| Formula | Space group | System | Method | Remark | Result |
|---|---|---|---|---|---|
| hexagonal Ge1 Mn3 Ni3 P2 | P-6 | - | DFT-PBE | - | mass per unit volume 7.340 g/cm^3; ⟨dNN⟩ 2.298 Å; a 5.975 Å; c 3.479 Å; average Ge-site bond length (3 nearest neighbors) 2.319 Å |
| orthorhombic Cu1 Pt1 | Amm2 | - | PET-OMat-S (machine-learned potential) | - | heat of formation 0.03 eV atom⁻¹ |
| Pb2Sn2I7Br | - | sheet, +2% biaxial strain in its plane | DFT (LDA) | doubtful | electron affinity (EA) 4.56 eV |
| anti-CdI2-type Ti2O | P-3m1 | - | RPBE | - | volume per atom 12.6 Å3/atom |